Simulation summary

crystal	system	functional	electron affinity [eV]	lab value
zinc blende CdS	(110) face, 16.8 Å thick film	vdW-DF-cx	4.8	CdS (P63mc): electron affinity = 4.5 eV (n-type)